Simulation summary

Calculations on H_i near the SiO$_2$/4H-SiC interface on the polar c-plane faces (2.0 Å into the amorphous SiO2 from interface 2, the C face, (000-1), of 4H-SiC against SiO2, bonded to 1 O at charge +1, bonded to 1 C at charge -1) with HSE06 (remark: one site in one model; shallow levels aren't counted; its depth differs with its charge) yield a thermodynamically stable charge state with E$_F$ at the 4H-SiC valence band maximum of 1 e and a q(E$_F$ = E$_C$), 4H-SiC of -1 e.